CsCuCoF6 (space group #15) by r2SCAN+U -> volume per atom 15 Å^3/atom